Simulation summary

The etch step (*O)3SiF + HF(g) → (*O)2SiF2 + *OH (HF breaking the Si-O back bond) on a-SiO2 slab carrying 1.4 free OH per nm² of surface (at the Si atom initially bonded to one F (1.58 Å) and three O (1.63, 1.63, 1.65 Å), 1.65 Å bond cleaved, 1.45 nm² surface cell) was studied in HSE06-D3(BJ)//r2SCAN+rVV10 (remark: one patch of a glass that a learned potential made; one site of one small amorphous model; other bonds change too; the surface is metastable, as it has a lower form), where its theoretical gap of the thin slab with its surface states (at the transition state) equals 6.65 eV and its theoretical gap of the thin slab with its surface states (with the products adsorbed) equals 7.00 eV.
Within rev-vdW-DF2, bulk solid Ta2I10 (molecular crystal, P-1, Z = 1 per primitive cell, hypothetical packing taken from the Nb analogue) is found to have a density of 5.890 g/cm³.
Tris(tert-butoxy)(hydroxy)silane adsorbed on a-Si3N4 with 4.3 NH2/nm² and 4.3 NH/nm² (1.16 nm² supercell, gas pressure 10 Pa) was studied in transition-state theory on optB88-vdW//r2SCAN+rVV10 (remark: not checked against measurements; crowded by its periodic images; one patch of a glass that a learned potential made; the slab has a lower form), where its log10 of the equilibrium fractional coverage by the intact molecule, ignoring reactions (250 °C) equals -0.3.
the gas-phase reaction MoCl4(PMe3)2 + H2 → MoHCl3(PMe3)2 + HCl was studied in r2SCAN-D4//PBE0-D3(BJ) (remark: not checked against measurements; oxidative addition wasn't searched), where its activation enthalpy at 298 K (one step, from separated reactants) equals 112.6 kJ/mol.